Calculated properties

Q: What does DFT (LDA) give for rhombohedral F6 In1 Sb1 (R3̄) (remark: doubtful: it relaxed to a cell whose proportions differ from the given one's by over 8%)?
A: The compression modulus is 63 GPa.

Q: What does rSCAN give for orthorhombic ordered Ba₀.₅Sr₀.₅ZrO₃ (Imm2) (+1% uniaxial strain along [100]) (remark: doubtful)?
A: The directionally averaged hole effective mass (harmonic mean) is 2.406 m_e.

Task: estimate the DFT-HSE06 result for tetragonal ordered AlSb₀.₅P₀.₅ (I4̄2d) (at 2 GPa).
Answer: relative change in volume ΔV/V_0 -2.940 %

Q: What does SCAN+rVV10 give for triclinic Cu4 Ni2 Pt1 (P1̄)?
A: The electronic DOS in a window of about ±0.2 eV centered on the Fermi energy is 0.706 states/eV per atom.